Computed values

[r2SCAN+SOC] (10-10) MgBa2F6 surface (space group P-3m1, #164), thickness t = 5.0 Å (remark: doubtful: it includes the strain energy of another functional's geometry): specific surface energy = 0.76 J m⁻²
[r2SCAN+SOC] (010) Ir2CaB2 surface (space group Fddd, #70), thickness t = 9.2 Å: specific surface energy = 2.01 J m⁻²